Simulation summary

Crystal	Space group	System	Theory	Substitution energy E_sub [eV]
Zn2Si3O8	C2/m	N substituting for O (site 1 of 4), 1 in 24	SevenNet-0 (machine-learned potential)	4.29
zirconium palladium silicide ZrPdSi	Pnma, orthorhombic	In at the Pd position (In_Pd), site fraction 1/8	MACE-MPA-0 (machine-learned potential)	1.98